DFT results

Within r²SCAN+U, rhombohedral Na₄CoRh₃O₈ (R-3m) is found to have an E_above_hull of 7 meV per atom and a density of 5.87 g cm⁻³.

The 155Gd Mössbauer spectrum of orthorhombic Gd₂O₂(CO₃) (Ama2) was studied in r2SCAN, where its Gd IS (vs. SmPd₃ source) equals 0.56 mm/s, its quadrupole coupling eQV_zz at the Gd site equals -3.08 mm/s, its Gd-site Vzz equals -7.00 ×10²¹ V/m² and its quadrupole asymmetry parameter for gadolinium equals 0.33.

rhombohedral CaAg₄Sb₂ (R-3m) was studied in r2SCAN, where its ε″ (interband, 3 eV) equals 15 and its ε″ (interband, 5 eV) equals 6.5.

cubic NiPdF₆ (Fm-3m) was studied in HSE06, where its theoretical Eg (direct) equals 2.90 eV.

trigonal Ti₂Co₄Al₃ (P-3m1) was studied in r2SCAN, where its ħω_p (intraband, unscreened) equals 2.80 eV, its lowest principal unscreened plasma frequency equals 2.63 eV, its lowest plasmon frequency equals 17.19 eV, its solar energy absorption of an opaque layer equals 49 %, its light transmittance τv of a 10 nm layer equals 16 % and its spectral width of the hyperbolic regime equals 0.00 eV.

hexagonal Zr₄GeC₂S (P-6m2) was studied in r2SCAN, where its bulk modulus B0 equals 160 GPa.

Within r2SCAN, orthorhombic CrPd₅Au₆ (Immm) is found to have a Cr 3d partial density of states at the Fermi level per eV per Cr atom of 1.08, a Pd 4d partial density of states at the Fermi level per eV per Pd atom of 0.44 and an Au 5d partial density of states at the Fermi level per eV per Au atom of 0.13.

Within r²SCAN+rVV10, Ba2MgZnBi4 (I-4m2) is found to have a L* of 66, an a* (CIELAB colour) of -1, a b* coordinate in CIELAB colour space of -11 and a chroma C* of 11.

Within r2SCAN, Co3Ir (P-6m2) is found to have a DOS at EF with SOC of 0.87 per eV per atom and a binding energy per atom relative to free atoms (SOC included) of 5.01 eV per atom.

orthorhombic LiNiAsO₄ (Pnma) was studied in r²SCAN+U shifted to the HSE06 gap, where its absorption threshold for vertical transitions at α = 1 μm⁻¹ equals 5.40 eV, its theoretical absorption onset energy minus bandgap equals 0.45 eV, its absorption threshold for vertical transitions at α = 10 μm⁻¹ equals 5.59 eV, its absorption coefficient at 589 nm from direct transitions equals 0.00 per μm and its ideal solar conversion efficiency of a 0.5 micron thick PV cell without phonon-assisted absorption equals 0.0 %.

Within r2SCAN, LaGa2Al (Cmcm) is found to have an unsigned quadrupole coupling constant (QCC) of Ga of 6.81 MHz, a Ga NQR frequency ν_NQR (highest line) of 3.48 MHz, an Al-site Vzz of -0.25 ×10²¹ V/m², a quadrupole asymmetry parameter for aluminum of 0.93, an unsigned quadrupole coupling constant (QCC) of Al of 0.888 MHz and an Al NQR frequency ν_NQR (highest line) of 0.238 MHz.

Cu2ZrGe (Cmcm) was studied in r2SCAN, where its closest Cu–Cu contact distance equals 2.45 Å, its nearest-neighbour Cu–Ge distance equals 2.48 Å and its nearest-neighbour Zr–Ge distance equals 2.77 Å.

cubic Zr₄As₃ (I-43d) was studied in r2SCAN, where its ΔEf equals -1.2 eV per atom.

Ti4MoBi (C2/m) was studied in r2SCAN, where its theoretical bandgap equals 0.0 eV.

monoclinic SnSe (P2₁/m) was studied in r²SCAN+rVV10, where its electron density-of-states effective mass equals 0.44 m0, its NC (300 K) equals 7.3e+18 cm^-3, its energy separation between the two lowest conduction bands equals 2.07 eV, its hole effective mass equals 0.15 m0, its valence-band density-of-states effective mass equals 0.27 m0 and its valence band effective density of states Nv at room temperature equals 3.6e+18 cm^-3. Measurements on SnSe (orthorhombic, distorted NaCl, Pnma) find a hole mass of 0.15 m_e.

Li2USn3Se6 (C2/m) was studied in HSE06, where its theoretical Eg (direct) equals 1.52 eV.

Within r²SCAN+rVV10 shifted to the HSE06 gap, monoclinic C₁₂H₈CuN₆O₇ (C2/c) is found to have a refractive index n at 49° from [100] (λ = 589 nm) of 1.62, a refractive index along the b axis at 589 nm of 1.81 and a principal refractive index at 589 nm (axis inclined 27° to c) of 2.00.

CaNi2O3(O2) (Pmmn) was studied in r²SCAN+U, where its average Bader volume of Ca equals 12.4 Å^3, its average Bader volume of Ni equals 9.1 Å^3 and its average Bader volume of O equals 13.9 Å^3.

Within r2SCAN, monoclinic RbHTeOF₄ (C2/c) is found to have a dE_g/dP of -10.3 meV/GPa, a theoretical derivative of the band gap with respect to ln V of 0.19 eV, a theoretical slope of the minimum direct gap vs. ln(V/V0) of 0.57 eV and a bulk modulus under hydrostatic loading of 18.6 GPa.

Within r2SCAN, tetragonal FeNi₁₄As (P4/mmm) is found to have an electron occupation of the 3d subshell per iron atom of 6.6, an occupied Fe 3d band centre relative to EF of -3.62 eV, an electron occupation of the 3d subshell per nickel atom of 8.8, an occupied Ni 3d band centre relative to EF of -2.33 eV, an electron occupation of the 4s subshell per arsenic atom of 1.7 and an occupied As 4s band centre relative to EF of -12.82 eV.

Within r²SCAN+rVV10, monoclinic Ba₂SiTe₄ (P2₁/m) is found to have an energy separation between the two highest valence bands of 0.15 eV.

Ge3Ir2Te3 (R-3) was studied in r2SCAN, where its average electron effective mass equals 0.32 m0.

orthorhombic LaY₂Pt (Cmcm) was studied in r2SCAN, where its electron occupation of the 5d subshell per lanthanum atom equals 2.4, its occupied La 5d band centre relative to EF equals -1.43 eV, its electron occupation of the 4f subshell per lanthanum atom equals 0.1, its occupied La 4f band centre relative to EF equals -1.46 eV, its electron occupation of the 4d subshell per yttrium atom equals 1.9 and its occupied Y 4d band centre relative to EF equals -1.60 eV.

Within r2SCAN, LaPu2N4 (Cmc21) is found to have a ΔEf of -1.4 eV per atom.

trigonal CrTeBr (P3m1) was studied in r²SCAN+rVV10, where its Br-site Vzz equals -1.14 ×10²¹ V/m², its quadrupole asymmetry parameter for bromine equals 0.00, its unsigned quadrupole coupling constant (QCC) of Br equals 8.49 MHz and its Br NQR frequency ν_NQR (highest line) equals 4.25 MHz.

Within HSE06, monoclinic Sn₂VF₈ (C2/m) is found to have a theoretical Eg (direct) of 2.82 eV and a theoretical band gap with SOC of 2.77 eV.

Within r2SCAN, rhombohedral Cr₂RuC (R3m) is found to have an ε″ (interband, 0.5 eV) of 104, an ε″ (interband, 0.75 eV) of 68, an ε″ (interband, 1 eV) of 61, an ε″ (interband, 1.25 eV) of 56, an ε″ (interband, 1.5 eV) of 55 and an ε″ (interband, 2 eV) of 46.

Within GW (G0W0@r²SCAN), orthorhombic MgMoTeO₆ (P2₁2₁2) is found to have a theoretical Eg (direct) of 5.07 eV, a quasiparticle weight at the valence band maximum of 0.77, a Z(CBM) of 0.79, a theoretical band gap with SOC of 4.98 eV and a theoretical SOC-corrected minimum direct gap of 5.04 eV.

tetragonal Cu₂PSe₄ (I-42m) was studied in r2SCAN, where its Cu-site Vzz equals -0.94 ×10²¹ V/m², its quadrupole asymmetry parameter for copper equals 0.00, its unsigned quadrupole coupling constant (QCC) of Cu equals 4.98 MHz, its Cu NQR frequency ν_NQR (highest line) equals 2.49 MHz, its P-site Vzz equals -0.34 ×10²¹ V/m² and its quadrupole asymmetry parameter for phosphorus equals 0.00.

hexagonal Co₅Zn (P-62m) was studied in r2SCAN, where its ħω_p (intraband, unscreened) equals 6.29 eV, its lowest principal unscreened plasma frequency equals 6.14 eV, its lowest plasmon frequency equals 14.15 eV, its −Re(ε)/Im(ε) at a wavelength of 633 nm equals 0.52, its solar energy absorption of an opaque layer equals 30 % and its light transmittance τv of a 10 nm layer equals 18 %.

Within r2SCAN, orthorhombic Zr₅Al₂Te₂ (Cmce) is found to have a volume-normalized absorption cross section of a small nanosphere in water (400–700 nm) of 17 μm²/μm³ and a volume-normalized absorption cross section of a small nanosphere in water (700–1350 nm) of 6.1 μm²/μm³.

Within HSE06, monoclinic Sr₂CoTaO₆ (C2/m) is found to have a theoretical bandgap of 4.0 eV.